First-principles data

r2SCAN+rVV10 predicts that the etch step (*O)2Si(OH)2 + HF(g) + HF(g) → (*O)2SiF(OH) + HF(g) + H2O(g) (HF replacing OH, with a second HF as the proton's relay) on α-quartz SiO$_2$(0001) with a geminal silanol density of 9.7 × 10^14 OH/cm² (lateral cell area of 1.44 nm²) (remark: not checked against measurements) has a co-adsorption energy of both molecules before reaction (negative if bound) of -1.17 eV.

rev-vdW-DF2//r2SCAN+rVV10 gives the etch step (*N)2SiF2 + HF(g) + H2O(g) → (*N)SiF3 + *NH + H2O(g) (HF breaking the Si-N back bond, with H2O as the proton's relay; once the site has reacted with 1 HF; the site also has a dative bond to *NH2) on β-Si3N4(0001) with 6.0 NH2 and 6.0 NH per nm² (1.50 nm² cell) (remark: not checked against measurements; a proton is already shared or passed in the adsorbed state) a co-adsorption energy of both molecules before reaction (negative if bound) of -1.34 eV.